| Formula | System | Theory | Remark | Result |
|---|---|---|---|---|
| InAs (F-43m) with Zr replacing 3.12% of the In atoms (5.6×10²⁰ cm⁻³) | periodic array of neutral dopants, at the undoped r2SCAN+rVV10 lattice, site symmetry 222, no spin-orbit coupling | TASK on r²SCAN geometries | not checked against measurements; another form is close in energy, and other methods may prefer it; one dopant per cell can't show mixed charge states; dopant states pin the Fermi level, so the carrier count is an estimate | n/ND 0.05 |
| MgZnO2 (Pmc21) with Cl on 3.12% of the O sites (1.3×10²¹ cm⁻³) | ordered alloy, periodic array of neutral dopants, site beside 2 Mg and 2 Zn, at the undoped r2SCAN lattice, site symmetry m, no spin-orbit coupling | r²SCAN | not checked against measurements; another form is close in energy, and other methods may prefer it | n/ND 1 |
| MgZnO₂ in space group Pmc2₁ doped to 2.6×10²¹ cm⁻³ with Cl on the O sublattice (6.25% of sites) | ordered alloy, periodic array of neutral dopants, site beside 2 Mg and 2 Zn, at the undoped r2SCAN lattice, site symmetry m, no spin-orbit coupling | r²SCAN | not checked against measurements; another form is close in energy, and other methods may prefer it | n/ND 1 |
| AlP (F-43m) with Ge replacing 1.56% of the Al atoms (3.8×10²⁰ cm⁻³) | neutral dopants in a periodic supercell, undoped r2SCAN lattice parameters, without SOC | TASK on r²SCAN geometries | not checked against measurements; one dopant per cell can't show mixed charge states; dopant states pin the Fermi level, so the carrier count is an estimate | n/ND 0.23 |
| Zn₂SnO₄ (P₄₁₂₂) with W at 3.1×10²¹ cm⁻³ on 12.5% of Zn sites | uncharged dopants in a regular array, each next to 6 oxygen atoms, r2SCAN lattice as before doping, point symmetry 2 at the dopant, SOC ignored | TASK on r²SCAN geometries | not checked against measurements; one dopant per cell can't show mixed charge states | n/ND 1 |
| Zn₂SnO₄ (P₄₁₂₂) doped with Ge on 3.12% of the Zn sites (7.7×10²⁰ cm⁻³) | uncharged dopants in a regular array, each next to 6 oxygen atoms, r2SCAN lattice as before doping, point symmetry 2 at the dopant, SOC ignored | r²SCAN | not checked against measurements; another form is close in energy, and other methods may prefer it | n/ND 2 |
| bulk BAs (F-43m) in which S substitutes for 3.12% of the As (N_S = 1.1×10²¹ cm⁻³) | neutral dopants in a periodic supercell, undoped r2SCAN lattice parameters, without SOC | r²SCAN | not checked against measurements | n/ND 1 |
| CdTe (F-43m) with Br replacing 3.12% of the Te atoms (4.5×10²⁰ cm⁻³) | neutral dopants in a periodic supercell, lattice constants fixed at the undoped r2SCAN+rVV10 values, without SOC | TASK on r²SCAN geometries | not checked against measurements | n/ND 1 |
| ZnO (P63mc) with V on 2.78% of the Zn sites (1.2×10²¹ cm⁻³) | periodic array of neutral dopants, at the undoped r2SCAN lattice, no spin-orbit coupling | TASK on r²SCAN geometries | not checked against measurements; one dopant per cell can't show mixed charge states | n/ND 1 |
| Zn₂SnO₄ (P₄₁₂₂) with F at 1.5×10²¹ cm⁻³ on 3.12% of O sites | periodic array of neutral dopants, site beside 3 Zn and 1 Sn, at the undoped r2SCAN lattice, site symmetry 1, no SOC | r²SCAN | not checked against measurements; another form is close in energy, and other methods may prefer it | n/ND 1 |
| cubic BN (F-43m) with Sn on 6.25% of the B sites (5.3×10²¹ cm⁻³) | periodic array of neutral dopants, at the undoped r2SCAN lattice, no spin-orbit coupling | r²SCAN | not checked against measurements | n/ND 1 |
| cubic ZnS (F-43m) doped with I on 1.56% of the S sites (4.0×10²⁰ cm⁻³) | neutral dopants in a periodic supercell, undoped r2SCAN lattice parameters, without SOC | r²SCAN | not checked against measurements | n/ND 1 |
| ZnTe (F-43m) with I replacing 3.12% of the Te atoms (5.6×10²⁰ cm⁻³) | neutral dopants in a periodic supercell, lattice constants fixed at the undoped r2SCAN+rVV10 values, without SOC | HSE06 on r²SCAN geometries | not checked against measurements | n/ND 1; computed EC − EV of the undoped host 2.286 eV |
| Si-doped γ-InSe (space group R3m), 2% Si on the In sublattice, 3.4×10²⁰ cm⁻³ | layered bulk, q = 0 dopants in a periodic supercell, site adjacent to 3 Se and 1 In on the −z side of its layer, cell fixed at the host r2SCAN+rVV10 lattice, dopant site 3m, spin-orbit coupling not included | TASK on r²SCAN+rVV10 geometries | not checked against measurements; another form is close in energy, and other methods may prefer it | n/ND 1 |
| InN (P63mc) with O on 6.25% of the N sites (2.0×10²¹ cm⁻³) | periodic array of neutral dopants, at the undoped r2SCAN lattice, no spin-orbit coupling | TASK on r²SCAN geometries | not checked against measurements | n/ND 1 |
| InN (P63mc) with S on 1.39% of the N sites (4.5×10²⁰ cm⁻³) | periodic array of neutral dopants, at the undoped r2SCAN lattice, no spin-orbit coupling | r²SCAN | not checked against measurements | n/ND 1 |
| MgZnO₂ in space group Pmc2₁ doped to 1.3×10²¹ cm⁻³ with In on the Mg sublattice (6.25% of sites) | periodically doped ordered alloy, neutral impurities, r2SCAN cell parameters from before doping, excluding SOC | TASK on r²SCAN geometries | not checked against measurements | n/ND 1 |
| cubic ZnS (F-43m) with Al on 3.12% of the Zn sites (8.0×10²⁰ cm⁻³) | periodic array of neutral dopants, at the undoped r2SCAN lattice, no spin-orbit coupling | r²SCAN | not checked against measurements | n/ND 1 |
| InGaZnO₄ (space group R3m) doped with 1.4×10²¹ cm⁻³ Re on 11.1% of the Zn sites | crystal with Ga layers and Zn layers kept apart, neutral dopants (q = 0) in a periodic array, cell vectors fixed at the undoped r2SCAN lattice, site symmetry 1, no spin-orbit interaction | LAK on r²SCAN geometries | not checked against measurements; another form is close in energy, and other methods may prefer it; one dopant per cell can't show mixed charge states | n/ND 1 |
| AlSb (F-43m) with Te on 6.25% of the Sb sites (1.1×10²¹ cm⁻³) | periodic array of neutral dopants, at the undoped r2SCAN+rVV10 lattice, no spin-orbit coupling | r²SCAN | not checked against measurements | n/ND 1 |
| MgZnO₂ in space group Pmc2₁ doped to 1.3×10²¹ cm⁻³ with H on the O sublattice (3.12% of sites) | ordered alloy, periodic array of neutral dopants, site beside 2 Mg and 2 Zn, at the undoped r2SCAN lattice, site symmetry m, no spin-orbit coupling | r²SCAN | not checked against measurements; another form is close in energy, and other methods may prefer it | n/ND 1 |
| cubic ZnS (F-43m) doped with Cl on 3.12% of the S sites (8.0×10²⁰ cm⁻³) | neutral dopants in a periodic supercell, undoped r2SCAN lattice parameters, without SOC | TASK on r²SCAN geometries | not checked against measurements | n/ND 1 |
| InGaZnO₄ (space group R3m) doped with 1.4×10²¹ cm⁻³ Sb on 11.1% of the Zn sites | host crystal with unmixed Ga and Zn layers at its undoped r2SCAN lattice constants, regularly spaced neutral dopants on sites with mirror symmetry only, without spin-orbit effects | HSE06 on r²SCAN geometries | not checked against measurements; another form is close in energy, and other methods may prefer it; one dopant per cell can't show mixed charge states | n/ND 1 |
| cubic BN (F-43m) doped with O on 6.25% of the N sites (5.3×10²¹ cm⁻³) | neutral dopants in a periodic supercell, undoped r2SCAN lattice parameters, without SOC | TASK on r²SCAN geometries | not checked against measurements | n/ND 1 |
| cubic SrTiO3 (Pm-3m) with Y on 12.5% of the Sr sites (2.1×10²¹ cm⁻³) | periodic array of neutral dopants, at the undoped r2SCAN lattice, no spin-orbit coupling | LAK on r²SCAN geometries | not checked against measurements; forms that distort the whole host were lower | n/ND 1 |
| InGaZnO₄:W (R3m) at a doping concentration of 4.9×10²⁰ cm⁻³ (4% of Zn replaced) | Ga and Zn in different layers, q = 0 dopant with periodic images, r2SCAN lattice of the undoped host, site point group 3m, no SOC | r²SCAN | not checked against measurements; one dopant per cell can't show mixed charge states | n/ND 2 |
| α-phase Ga₂O₃ (space group R-3c) with 3.12% of the Ga atoms replaced by Sn (1.3×10²¹ cm⁻³) | neutral dopants in a periodic supercell, undoped r2SCAN lattice parameters, without SOC | LAK on r²SCAN geometries | not checked against measurements | n/ND 1 |
| cubic BN (F-43m) with Se on 1.56% of the N sites (1.3×10²¹ cm⁻³) | periodic array of neutral dopants, at the undoped r2SCAN lattice, no spin-orbit coupling | HSE06 on r²SCAN geometries | not checked against measurements | n/ND 1; computed EC − EV of the undoped host 5.786 eV |
| MgZnO₂ in space group Pmc2₁ doped to 1.3×10²¹ cm⁻³ with F on the O sublattice (3.12% of sites) | ordered alloy, periodic array of neutral dopants, site beside 2 Mg and 2 Zn, at the undoped r2SCAN lattice, site symmetry m, no spin-orbit coupling | TASK on r²SCAN geometries | not checked against measurements; another form is close in energy, and other methods may prefer it | n/ND 1 |
| BP (F-43m) with Ge replacing 1.56% of the B atoms (6.7×10²⁰ cm⁻³) | neutral dopants in a periodic supercell, undoped r2SCAN lattice parameters, without SOC | HSE06 on r²SCAN geometries | not checked against measurements | n/ND 1; computed EC − EV of the undoped host 1.964 eV |
| wurtzite-phase CdS (P6_3mc) with an Ga concentration of 5.5×10²⁰ cm⁻³ (2.78% of the Cd sites) | neutral dopants in a periodic supercell, lattice constants fixed at the undoped r2SCAN+rVV10 values, without SOC | HSE06 on r²SCAN geometries | not checked against measurements | n/ND 1; computed EC − EV of the undoped host 2.218 eV |
| cubic BN (F-43m) with Ge on 1.56% of the B sites (1.3×10²¹ cm⁻³) | periodic array of neutral dopants, at the undoped r2SCAN lattice, no spin-orbit coupling | r²SCAN | not checked against measurements | n/ND 1 |